{"compound": "tetragonal Hf2RhGe2", "space_group": "P4/mbm", "method": "DFT-r2SCAN", "minimum Rh–Ge interatomic distance [angstrom]": 2.48, "minimum Hf–Ge interatomic distance [angstrom]": 2.72}
{"compound": "K3Au2", "space_group": "Immm", "method": "DFT-r2SCAN", "distance between nearest gold atoms [angstrom]": 2.81, "minimum K–Au interatomic distance [angstrom]": 3.40}
{"compound": "orthorhombic Zr3Cu", "space_group": "Imm2", "method": "DFT-r2SCAN", "minimum Zr–Cu interatomic distance [angstrom]": 2.74}
{"compound": "SrIn2Bi2", "space_group": "Cmcm", "method": "r2SCAN+rVV10", "minimum In–Bi interatomic distance [angstrom]": 3.21, "distance between nearest bismuth atoms [angstrom]": 3.28, "distance between nearest indium atoms [angstrom]": 3.28, "minimum Sr–Bi interatomic distance [angstrom]": 3.43}
{"compound": "hexagonal ScHfB4", "space_group": "P6/mmm", "method": "DFT-r2SCAN", "distance between nearest boron atoms [angstrom]": 1.81, "minimum Hf–B interatomic distance [angstrom]": 2.51, "minimum Sc–B interatomic distance [angstrom]": 2.53}
{"compound": "MnFe(BO3)2", "space_group": "P-1", "method": "r2SCAN+U", "minimum B–O interatomic distance [angstrom]": 1.36, "minimum Mn–O interatomic distance [angstrom]": 1.95, "minimum Fe–O interatomic distance [angstrom]": 1.97}
{"compound": "tetragonal Sc2Mg2Ag2CdTl", "space_group": "P-4m2", "method": "DFT-r2SCAN", "minimum Mg–Ag interatomic distance [angstrom]": 2.94, "minimum Mg–Cd interatomic distance [angstrom]": 2.94, "minimum Sc–Ag interatomic distance [angstrom]": 2.97, "minimum Sc–Tl interatomic distance [angstrom]": 2.97}
{"compound": "monoclinic CePt2In2", "space_group": "P21/m", "method": "DFT-r2SCAN", "minimum Pt–In interatomic distance [angstrom]": 2.72, "minimum Ce–Pt interatomic distance [angstrom]": 2.87}
{"compound": "CsReO4", "space_group": "Pnma", "method": "DFT-r2SCAN", "minimum Re–O interatomic distance [angstrom]": 1.73, "minimum Cs–O interatomic distance [angstrom]": 3.11}
{"compound": "orthorhombic SrNi2Al3", "space_group": "Cmcm", "method": "DFT-r2SCAN", "minimum Ni–Al interatomic distance [angstrom]": 2.41, "minimum Sr–Al interatomic distance [angstrom]": 3.21}
{"compound": "orthorhombic FrLaHgTe3", "space_group": "Cmcm", "method": "r2SCAN+rVV10", "minimum Hg–Te interatomic distance [angstrom]": 2.81, "minimum La–Te interatomic distance [angstrom]": 3.22, "minimum Fr–Te interatomic distance [angstrom]": 3.88}
{"compound": "monoclinic LiRaBiSe3", "space_group": "P21/m", "method": "r2SCAN+rVV10", "minimum Li–Se interatomic distance [angstrom]": 2.56, "minimum Bi–Se interatomic distance [angstrom]": 2.90, "minimum Ra–Se interatomic distance [angstrom]": 3.37}
{"compound": "tetragonal MoRh2Cu", "space_group": "I4/mmm", "method": "DFT-r2SCAN", "minimum Mo–Rh interatomic distance [angstrom]": 2.65, "minimum Rh–Cu interatomic distance [angstrom]": 2.65}
{"compound": "monoclinic NiPdNbTe3", "space_group": "P21/m", "method": "r2SCAN+rVV10", "minimum Ni–Te interatomic distance [angstrom]": 2.51, "minimum Pd–Te interatomic distance [angstrom]": 2.67, "minimum Nb–Te interatomic distance [angstrom]": 2.71}
{"compound": "rhombohedral PaHTe2", "space_group": "R3m", "method": "r2SCAN+rVV10", "minimum Pa–H interatomic distance [angstrom]": 2.31, "minimum Pa–Te interatomic distance [angstrom]": 3.06}
{"compound": "orthorhombic SbF3 (Swarts reagent)", "space_group": "Ama2", "method": "r2SCAN+rVV10", "minimum Sb–F interatomic distance [angstrom]": 1.97}